DFT results

r2SCAN gives BeHgS2 (Pmc21, no. 26) a static dielectric constant κ of 13.2. N12 predicts that PdIn3Zn4 (P4/mmm, no. 123) has a minimum optical phonon frequency ω_min at the Γ point (imaginary modes negative) of -46.36 1/cm. MACE-MPA-0+D3(BJ) (machine-learned potential) gives Sc3AsS2Se4 (Cm, no. 8) (+2.25% strain along the [010] axis, no transverse cell relaxation) (remark: without LO-TO splitting) a highest optical phonon frequency at Γ of 297 1/cm. HSE06 predicts that Nb2Ni3RhAl6 (I4mm) (at 20 GPa) has a calculated E_gap of 0.00 eV.